Within HISS, a •N≡Ga3 dangling bond with an added F, near the interface of Si₃N₄ on polar-face Al₀.₂₅Ga₀.₇₅N (Si₃N₄/Al₀.₂₅Ga₀.₇₅N interface 2, nitrogen-polar (0001̄) orientation of the Al₀.₂₅Ga₀.₇₅N, 1.0 Å into the Al₀.₂₅Ga₀.₇₅N) (remark: one site in one model; the site was built around H, so may be tight; a lower structure may be missing; the passivant doesn't stay bonded at the defect; the defect moves or rebonds away from this site; its depth differs with its charge; not checked against measurements) is found to have an E_pass (vs. F₂ molecules, EF at Al₀.₂₅Ga₀.₇₅N midgap, exothermic if negative) of -1.78 eV and a passivation energy ΔE_pass with HF as precursor and 1/2 H₂ as by-product (negative = exothermic), EF at midgap of Al₀.₂₅Ga₀.₇₅N of 1.26 eV.

an As vacancy with 2 added F near the interface of Al₂O₃ on As-terminated GaAs(001) (0.7 Å into the GaAs from its upper (001) interface with Al₂O₃, arsenic-terminated (interface 1)) was studied in HSE06 (remark: one site in one model; includes a wider rearrangement of the stack; the defect moves or rebonds away from this site; not checked against measurements), where its E_pass (vs. F₂ molecules, EF at GaAs midgap, exothermic if negative) equals -10.32 eV and its passivation reaction energy (negative if exothermic) from 2 HF, releasing H2 (Fermi level at mid-gap of GaAs) equals -4.51 eV.

Within HISS, an O vacancy with added 2 F near the interface of amorphous HfO2 on amorphous SiO2 (1.5 Å into the amorphous SiO2 from interface 1) (remark: one site in one model; not checked against measurements) is found to have a ΔE_pass relative to F₂ molecules, EF at mid-gap of a-HfO₂ (negative = exothermic) of -8.41 eV and a ΔE for passivation by 2 HF with H₂ released, negative if exothermic, EF at mid-gap of a-HfO₂ of -2.33 eV.